Compound  Space group  System  Theory  Remark  Result
tetragonal CuGa₂AsS₂  I-4m2  -  r2SCAN+rVV10  -  D_calc 4.80 g/cm³; energy above the lowest-energy combination of other phases 39 meV/atom; cohesive energy E_c 3.82 eV atom⁻¹
monoclinic NaAsSeS  Cc  -  r2SCAN+rVV10  -  formation energy from the elements -0.69 eV atom⁻¹
Mg4NiO5  R-3m  temperature: 300  r2SCAN+U  without scattering by spins  lattice thermal conductivity along the most conductive direction at 300 K (BTE, r2SCAN+U) 28.14 W/(m K); average κ_L at 300 K without isotope scattering (r2SCAN+U, phonon BTE) 25.89 W/(m K); lattice thermal conductivity along the a axis at 300 K from the Boltzmann transport equation with r2SCAN+U 28.14 W/(m K); b-axis κ_L at 300 K from the phonon BTE with r2SCAN+U 28.14 W/(m K); c-axis lattice thermal conductivity at 300 K from the Boltzmann transport equation with r2SCAN+U 15.62 W/(m K)
MnOs8Cu  P-3m1  -  r2SCAN meta-GGA  -  volume per atom 13.9 Å³ per atom